rev-vdW-DF2 predicts that the Au_6 cluster on the clean wurtzite ZnO(101̄0) surface (adsorbed without reacting with the surface) (remark: the same calculation in r2SCAN+rVV10 missed its lab check; a larger cell may hold a lower, longer shape) has an energy of the heaped or upright form less the flat-lying form of -0.12 eV. r2SCAN+rVV10 gives the reaction H2 → H* + H* on Mo(110) (clean surface) (1.12 nm² surface unit cell) (remark: this method missed its lab check on barriers) an activation barrier from the adsorbed state of 0.05 eV and a transition-state energy relative to the separated reactants of -0.45 eV. binary-encounter-Bethe (BEB) theory on Hartree-Fock orbitals with an ωB97M-V threshold gives gaseous As(OMe) (name: methoxoarsenic) (remark: not checked against measurements) an electron-impact total ionization cross section (TICS) at 10 eV of 0.300 Å², an electron-impact total ionization cross section (TICS) at 12 eV of 0.758 Å², an electron-impact total ionization cross section (TICS) at 15 eV of 1.64 Å², an electron-impact total ionization cross section (TICS) at 20 eV of 3.26 Å², an electron-impact total ionization cross section (TICS) at 30 eV of 5.69 Å² and an electron-impact total ionization cross section (TICS) at 50 eV of 7.61 Å². PBEsol ΔSCF on HSE06 geometries gives an O atom (bonded to 1 H at 0.97 Å and 2 Hf at 2.23 to 2.25 Å; bonded to the added H; at the interface) at interstitial H (charge +1; 0.4 Å into the amorphous HfO2 from the interface) in a stack of amorphous InGaZnO₄ capped with amorphous HfO₂ (remark: atoms' shifts narrowly missed their lab check; one small model of the interface; includes a wider rearrangement of the stack) an O 1s binding energy shift relative to the average inside the defect-free amorphous InGaZnO₄ of 0.81 eV, an initial-state (IS) core-level shift ΔE_IS of O 1s, with the mean binding energy inside the defect-free amorphous InGaZnO₄ taken as zero of 0.00 eV and a final-state contribution to the O 1s core-level shift relative to the mean line inside defect-free amorphous InGaZnO₄ of 0.81 eV. CCSD(T)//ωB97X-D3(BJ) gives the gas-phase dissociative ionization e⁻ + BH2(NHtBu) → BH(NHtBu) + H⁺ + 2 e⁻ (remark: not checked against measurements) a 0 K thermochemical limit for the reaction of 18.09 eV. r2SCAN on PBEsol geometries gives randomly distributed Sc_Al substitutional defects in ScAl₃ [Pm3̄m, No. 221] (12.0 defects per 100 lattice sites, i.e. 16% of the Al sublattice) an electronic density of states at the Fermi energy, N(E_F) of 0.57 states/(eV atom). LAK on r2SCAN geometries gives an O atom (bonded to 4 In; 3.74 Å from the defect) at an O vacancy (charge +2; the missing O was bonded to 4 In; nearest metals In at 2.0 Å, In at 2.4 Å, In at 2.5 Å, In at 2.7 Å and In at 3.2 Å) in a-In₂O₃ (remark: such values missed their lab check; a learned potential made the glass; includes a lasting rearrangement of the glass) a ¹⁷O quadrupolar coupling constant C_Q of 4.89 MHz. a collision-limit estimate on CCSD(T)//PBE0-D3(BJ) with Lindemann falloff predicts that the gas-phase reaction Ru(C6H6)(chd) → Ru(C6H6) + chd (chd: 1,3-cyclohexadiene) (remark: not checked against measurements; the products need a change of spin) has a log10(k_max / s⁻¹) at 300 °C in 100 Pa N₂, with k_max an upper bound on the rate constant of -13.9. r2SCAN + defect scattering theory gives Ni on Si's site in CoSi [P213] (remark: not checked against measurements; only the initial slope, as a whole at.% may add far less; may not be converged with the cell's size; it's magnetic in only some functionals) a Δρ_0/c in the dilute limit of 626 μΩ cm per at.%. optB88-vdW//PBE0-D3(BJ) predicts that the gas-phase reaction Al(CH3)2Br → Al(CH2)Br + CH4 (remark: the same calculation in ωB97M-V missed its lab check on main-group barriers) has an activation enthalpy ΔH‡ at 298 K, one step of 307.2 kJ mol⁻¹. r2SCAN+rVV10 gives a 3-layer stack of BN in Ab Ba Ab stacking (atomic planes listed from the bottom, A/B/C for anions and a/b/c for cations) (remark: not checked against measurements) a binding energy per pair of adjacent layers of 20.59 meV Å⁻², an electrostatic potential offset between vacuum plateaus (top minus bottom) of 0.0 mV and an out-of-plane polarization P_2D (positive upward) of 0.000 pC/m. harmonic transition-state theory on RPBE//rev-vdW-DF2 gives the reaction C2H6* → C2H5* + H* on Si-terminated MnP-type RhSi(011) (axes b < a < c) a base-10 logarithm of the per-site reverse rate constant in s⁻¹ at 300 °C and unit coverages of 0.3 and a base-10 logarithm of the reactive sticking coefficient at 300 °C of -15.0. r2SCAN-D4/SMD//B3LYP-D4 gives the reaction in which peracetic acid oxidizes the Si–Ge bond of the SiGe model cluster SiF₃–GeH₃ in water (3 additional explicit water molecules, 1 M etchant, stepwise oxidation) (remark: this method missed its lab check) a Gibbs free energy of the reactant complex relative to the separated reactants at 25 °C of 26.0 kJ mol⁻¹, a Gibbs free energy of the first transition state (Si-O bond formation and H transfer) relative to the separated reactants at 25 °C of 26.6 kJ mol⁻¹, a free energy ΔG of the reaction intermediate referenced to infinitely separated reactants (adduct, 25 °C) of 11.6 kJ mol⁻¹, a free energy of the second transition state (formation of the Ge-O bond, cleavage of the Si-Ge and O-O bonds and hydrogen transfer) with respect to the isolated reactants at 25 °C of 3.1 kJ mol⁻¹ and a ΔG of the product complex vs. separated reactants (25 °C) of -447.9 kJ mol⁻¹. ωB97X-D3(BJ) gives gaseous Bi(NH2)2⁻ (singlet, anion of: diamidobismuth) an energy of zero-point vibrations of 1.348 eV, a harmonic frequency of the softest vibrational mode of 156 cm⁻¹ and a largest harmonic wavenumber of 3604 cm⁻¹. r2SCAN+rVV10 predicts that initially bare diamond(100), with symmetric dimers (2×1), after adsorbing 7.9 O per nm² (1.01 nm² cell) (remark: a rebuilt layer, which a real surface needn't reach; r2SCAN+rVV10's magnetism here may be an artefact; this method missed its lab check on level shifts) has a ΔV_vac relative to the unmodified surface, referenced to the bulk-like potential in the slab interior of 1.25 eV. DD-r2SCAN predicts that Os on Si's site in alpha-quartz SiO2 [P3221] (net spin 2 μB at charge -2 and 3 μB at charge -3) (remark: an unsure charge correction) has a mass-weighted structural difference ΔQ = (Σ m_i ΔR_i²)^½ between charge states -2 and -3 of 4.20 amu^½ Å and a largest atomic displacement between the -2 and -3 charge states of 0.38 angstrom.